Rh11VO18 [Pc] | r2SCAN+U | bulk modulus 259 GPa
Ba3Ga2Ge2 [Immm] | r²SCAN | bulk modulus 37 GPa
Bi4 Na1 Ni4 Sc5 Te2 [#156] | r²SCAN | bulk modulus 63 GPa
Ta3V3C (tantalum vanadium carbide) [#227] | PBEsol | bulk modulus 235 GPa
Pr-Cu-In compound PrCuIn [#189] | r²SCAN | bulk modulus 73 GPa
MgNiMnF6 (magnesium nickel manganese fluoride) [#113] | r2SCAN+U | bulk modulus 107 GPa
BaSrCeO4 [Pmc21] | r²SCAN | bulk modulus 99 GPa
La2PdThO6 (lanthanum palladium thorium oxide) [#123] | r²SCAN | bulk modulus 154 GPa
In2BiTe (indium bismuth telluride) [#123] | r2SCAN+rVV10 | bulk modulus 51 GPa
Hg3ZnS4 (mercury zinc sulfide) [#121] | r2SCAN+rVV10 | bulk modulus 66 GPa
polonium dioxide (PoO2) [#205] | r²SCAN | bulk modulus 177 GPa
Ge1 S1 Se1 [#24] | r2SCAN+rVV10 | bulk modulus 25 GPa
Lu2Hf5N8 (lutetium hafnium nitride) [#139] | r²SCAN | bulk modulus 225 GPa
Au1 Cu1 Se3 Si1 [#9] | r2SCAN+rVV10 | bulk modulus 38 GPa
AcAs (actinium arsenide) [#225] | r²SCAN | bulk modulus 64 GPa
Cs2TlNd3Te6 [C2/m] | r2SCAN+rVV10 | bulk modulus 31 GPa